Calculated properties

## NiCoO2 [R-3m], on the lattice of PdCoO2
PBEsol results
remark: doubtful
mean density of states in a window of roughly ±0.2 eV centred on EF: 0.677 states/eV per atom
mean carrier speed at the Fermi energy: 1.667 10⁵ m/s

## intermetallic Fe2IrPd [#123], biaxial ε∥ = +1.6%, (001) plane
PET-OMat-S (machine-learned potential) results
atomic volume: 13.7 Å3/atom

## 21R-SiC [R3m], +1.5% uniaxial strain along [0001]
PBE results
calculated E_gap: 1.80 eV
measured: unstrained SiC (21R, R3m): band gap = 2.85 eV (indirect, exciton energy gap, free-exciton binding energy not added, low temperature, optical absorption and luminescence)

## CrMoN2 [P-3m1]
PBE results
remark: doubtful
crystallographic density Dx: 7.988 g/cc
average nearest-neighbor distance: 2.075 angstrom
a-axis lattice constant: 2.798 angstrom
c: 5.396 angstrom
average Cr-site bond length (6 nearest neighbors): 2.043 angstrom

## intermetallic Cd3Zn5 [#25], at p = 6 GPa
PET-MAD-S 1.6 (machine-learned potential) results
atomic volume: 15.9 Å3/atom

## HfSe2, sheet
r²SCAN results
lowest ω_opt(Γ) (< 0 if imaginary): 103.3 cm-1

## MoS2 (molybdenum sulfide), atomically thin sheet, uniaxial ΔL/L0 = +1.6% along the in-plane direction orthogonal to a shortest lattice vector
REBO (force field) results
energy relative to the unstrained structure: 3.231 meV atom⁻¹
uniaxial stress as force per unit width (positive for tension): 2.234 N/m

## Pb2ZrSnO6 (lead zirconium tin oxide) [#107]
PBE results
mh* (harmonic average over directions): 0.672 mₑ

## intermetallic Pt3Cd3Sn2 [#25]
PBE results
mean density of states in a window of roughly ±0.2 eV centred on EF: 0.365 states/eV per atom

## Hf2CuZnSi4 (hafnium copper zinc silicide) [#115]
PBEsol results
atomic volume: 15.0 Å3/atom

## W2Mo2S3Se5 [Pm]
r2SCAN+rVV10 results
remark: doubtful: it includes the strain energy of another functional's geometry
formation energy from the elements: -0.80 eV/atom

## La2AuZn [P4/mmm]
SCAN results
calculated E_gap: 0.00 eV

## K2CrAgBr6 (potassium chromium silver bromide) [#225]
revPBE results
largest local magnetic moment (spin contribution): 3.095 μB

## Ba2CuWO6 [Fm-3m], +2.4% shear strain between [110] and [001]
PBEsol results
spin polarization P close to the Fermi level: -86.37 %
stress in shear: 1.942 GPa

## NaLiMn4S8 (sodium lithium manganese sulfide) [#216], at p = 15 GPa
MACE-MPA-0 (machine-learned potential) results
atomic volume: 15.5 Å3/atom

## AlBN2 [P-6m2]
r2SCAN+rVV10 results
atomic volume: 13.0 Å3/atom

## Zr3N2 (zirconium nitride) [#167], biaxial ε∥ = -1%, (10-10) plane
r²SCAN results
mean density of states in a window of roughly ±0.2 eV centred on EF: 0.386 states/eV per atom

## intermetallic Fe2Co3Ni3 [#115]
PBEsol results
formation energy from the elements: -0.04 eV/atom

## MoSeS [#164]
PET-OMAD-S+D3(BJ) (machine-learned potential) results
atomic volume: 17.4 Å3/atom

## CuPt-ordered GaAlAs2 [R3m], +1.5% uniaxial strain along [0001]
CHGNet 0.3.0 (machine-learned potential) results
atomic volume: 23.7 Å3/atom

## ZrTiTe4, sheet
HSE06 results
calculated E_gap: 0.00 eV

## Ruddlesden–Popper Ru2Sr3O7 [#139]
MACE-MPA-0 (machine-learned potential) results
formation energy from the elements: -2.09 eV/atom

## NaBiSe2 (sodium bismuth selenide) [#227]
rev-vdW-DF2 results
remark: doubtful
mh* (harmonic average over directions): 1.091 mₑ

## intermetallic La2Ag4AlGa [#166]
LDA results
formation energy from the elements: -0.28 eV/atom